First-principles data

According to r2SCAN meta-GGA, Pd and Ti on each other's sites in Ti2Pd3 [Cmcm] (charge: 0) has an energy to exchange two nearby atoms of 0.76 eV.

At the r2SCAN meta-GGA level, a random mixed crystal of SrGa₁.₅Al₂.₅O₇ [C2/c] shows an energy of formation of -2.93 eV/atom.

According to r2SCAN with HSE06 band edges, Ba replacing Cs in CsMgH₃ [R-3m] (6c site at fractional coordinates (0, 0, 0.21), chemical potentials from the compound's predicted decomposition products) (remark: further charges may be stable) has a formation energy with Fermi level at valence band top (charge +1) of -2.25 eV and a formation energy with Fermi level at valence band top (charge -1) of 5.99 eV.

According to r2SCAN meta-GGA, a neutral vacant Ru site in six-layer hexagonal BaRuO₃ (4f (1/3, 2/3, z) with z = 0.66, Ru-rich chemical potentials) has a defect formation energy of 1.06 eV.

According to HSE06 hybrid DFT, the Ge–vacancy pair (Ge_Si–Va_Si) in diamond cubic Si has a binding energy (positive if they attract) (Fermi level at the valence band's top) of 0.25 eV, a binding energy (positive if they attract) (Fermi level at mid-gap) of 0.22 eV and a binding energy (positive if they attract) (between neutral defects) of 0.22 eV.

At the r2SCAN meta-GGA level, the (111) cubic double perovskite Sr₂AlTaO₆ surface (outermost layer half a plane of Al, subsurface SrO₃) shows a filled surface states above valence top of 0.12 eV, an empty surface states below conduction bottom of 0.91 eV and a tensile surface stress averaged over directions of -2.4 N/m.

At the r2SCAN meta-GGA level, Al and Sn on each other's sites in Y3RuAl3Sn2 [P-62m] (charge: 0) shows an energy to exchange two nearby atoms of 0.79 eV.

According to r2SCAN with HSE06 band edges, Cl replacing O in AgCu₃O₂ [R-3m] (remark: further charges may be stable) has a unpaired electrons (charge +1) of 0.00 and a unpaired electrons (charge 0) of 1.

According to r2SCAN meta-GGA, the (10-1) TiSn₉O₂₀ surface [C2/m] (outermost layer 5 O, subsurface TiSn₉O₁₀) has an outer atoms move out from slab middle (O) of 0.02 Å.

At the r2SCAN with HSE06 band edges level, brannerite-type ZnV2O6 [C2/m] shows a p type limit above valence band of 1.75 eV and a n type limit below conduction band of 0.70 eV.

At the HSE06 hybrid DFT level, the (111) c-ZrO₂ surface (outermost layer O, subsurface Zr, from the bulk band edges) shows an ionization energy of 7.82 eV.

According to HSE06 hybrid DFT, a W interstitial in tungstenite (WS₂) [P6₃/mmc] has a transition level above valence band (0/-1) of 1.25 eV and a transition level below conduction band (0/-1) of 0.34 eV.

At the r2SCAN with HSE06 band edges level, Co on Mo's site in Sr2CaMoO6 [P21/c] shows a zero phonon line (hole capture at charge -2) of 2.18 eV, a relaxation energy (hole capture at charge -2) of 0.68 eV, a mean phonon energy (hole capture at charge -2) of 57 meV, a lower bound on the Huang Rhys factor (hole capture at charge -2) of 11.8, a classical barrier to nonradiative capture (hole capture at charge -2) of 0.83 eV and an emission peak if radiative (hole capture at charge -2) of 1.50 eV.

At the HSE06 hybrid DFT level, Zr replacing Y in Y₂WO₆ [P2₁2₁2₁] (4a (0.02, 0.1, 0.47)) (remark: further charges may be stable) shows a transition level above valence band (+1/0) of 4.07 eV and a transition level below conduction band (+1/0) of 0.92 eV.

At the r2SCAN+rVV10 level, CdAlBr4 [P-1] shows a volume of 30.9 Å³/atom.

At the r2SCAN meta-GGA level, the (110) surface of Bi2Ge2O7 [C2/m] (ending in O over O and Bi, from the bulk band edges) shows an ionization energy of 6.44 eV.